Q: What does r²SCAN give for a neutral Se-on-S antisite in MoVS2Se2 (space group P-6m2) (24-atom cell)?
A: The density of states within about 0.4 eV of the Fermi level is 0.283 states/eV per atom, the spin polarisation near the Fermi level is -26.26 %, the net spin moment of the cell is 3.846 μB and the largest spin moment on one atom is 1.028 μB.

Q: What does HISS give for a Pt_Ga center in NaCl-type GaTe (on 1 of 27 sublattice sites) (remark: doubtful)?
A: The density of states within about 0.4 eV of the Fermi level is 0.345 states/eV per atom.

Task: estimate the HSE result for a neutral Hf vacancy in HfIrGe (space group Pnma) (24-atom cell).
Answer: density of states within about 0.4 eV of the Fermi level 0.322 states/eV per atom

Q: What does r²SCAN give for a neutral Va_V center in O6 Sn1 V2 (space group P-31m) (27 atoms/cell)?
A: The density of states within about 0.4 eV of the Fermi level is 0.241 states/eV per atom, the spin polarisation near the Fermi level is 67.38 %, the net spin moment of the cell is 1 μB and the largest spin moment on one atom is 0.376 μB.

Q: What does LDA give for a Hf_Ti center in Al1 Sn1 Ti2 (space group P4/mmm) (on 1 of 16 sublattice sites)?
A: The density of states within about 0.4 eV of the Fermi level is 0.786 states/eV per atom.

Q: What does r²SCAN give for Ag1 Au5 Si1 (space group P4/mmm)?
A: The density of states within about 0.4 eV of the Fermi level is 0.286 states/eV per atom.

Q: What does GGA-PBEsol give for In2 Mg1 Sn2 Zn1 (space group Ibam)?
A: The density of states within about 0.4 eV of the Fermi level is 0.388 states/eV per atom.

Q: What does HISS give for a neutral Va_Ca center (4-fold site) in Ca3 Pd2 (space group R-3) (30 atoms/cell)?
A: The density of states within about 0.4 eV of the Fermi level is 0.367 states/eV per atom.

Task: estimate the r²SCAN result for a Pb_Sn center in Ag2 La1 Sn1 (space group P63/mmc) (on 1 of 8 sublattice sites).
Answer: density of states within about 0.4 eV of the Fermi level 0.584 states/eV per atom

Q: What does MS-PBEl give for Mn2 Ti3 Zr1 (space group P4/mmm)?
A: The density of states within about 0.4 eV of the Fermi level is 1.016 states/eV per atom.

Task: estimate the GGA-PBEsol result for a Fe_Mn center (3-fold site) in C6 Mn23 (space group Fm-3m) (on 1 of 23 sublattice sites) (remark: doubtful).
Answer: density of states within about 0.4 eV of the Fermi level 1.120 states/eV per atom, spin polarisation near the Fermi level 4.82 %, net spin moment of the cell 10.53 μB and largest spin moment on one atom 1.885 μB

Task: estimate the r²SCAN+SOC result for Zr substituting for Hf in Hf3Zn3N (space group Fd-3m) (1 in 12).
Answer: density of states within about 0.4 eV of the Fermi level 0.557 states/eV per atom

Task: estimate the LDA result for As4 Sc5 Se1 (space group I4/m).
Answer: density of states within about 0.4 eV of the Fermi level 0.277 states/eV per atom

Q: What does r²SCAN give for a Fe_V center (5-fold site) in N3 V4 (space group I4/mmm) (on 1 of 20 sublattice sites) (remark: doubtful)?
A: The density of states within about 0.4 eV of the Fermi level is 0.562 states/eV per atom, the spin polarisation near the Fermi level is 4.68 %, the net spin moment of the cell is 6.276 μB and the largest spin moment on one atom is 3.114 μB.

Q: What does r²SCAN+SOC give for a neutral Va_Al center in Al1 Pt1 Ru1 Zn1 (space group F-43m) (32 atoms/cell)?
A: The density of states within about 0.4 eV of the Fermi level is 0.462 states/eV per atom.

Q: What does r²SCAN give for In substituting for Ge in Ta6AlGe (space group Pm-3) (1 in 4)?
A: The density of states within about 0.4 eV of the Fermi level is 0.990 states/eV per atom.